We ran r²SCAN on a neutral Ir_Sc center in Sc3IrGa5 [P31m] (27-atom cell) and found that its DOS near EF (about ±0.4 eV) is 0.345 states/eV per atom.
We ran r²SCAN on Ge substituting for Sn in Rh7Sn [Fm-3m] (1 in 4) and found that its DOS near EF (about ±0.4 eV) is 1.033 states/eV per atom.
We ran GGA-PBEsol on a Cd_Au center (7-fold site) in Au2SnBi2 [P-1] (1 in 12) and found that its DOS near EF (about ±0.4 eV) is 0.459 states/eV per atom.
We ran SCAN+rVV10 on a neutral Ir_Hf center (next to 8 Zn) in Hf4IrZn3 [Pmmm] (32-atom cell) and found that its DOS near EF (about ±0.4 eV) is 0.612 states/eV per atom.
When a neutral N vacancy (next to 4 W) in TiWN2 [P3m1] (32-atom cell) is calculated with r2SCAN+SOC, the DOS near EF (about ±0.4 eV) is 0.485 states/eV per atom.
We ran HSE on A15 V3Sn and found that its DOS near EF (about ±0.4 eV) is 0.884 states/eV per atom.
When La2ZnO2 [I4/mmm] is calculated with HISS, the DOS near EF (about ±0.4 eV) is 0.345 states/eV per atom.
We ran GGA-PBEsol on a neutral Va_Mg center in MgLaRh4 [F-43m] (24-atom cell) and found that its DOS near EF (about ±0.4 eV) is 0.990 states/eV per atom.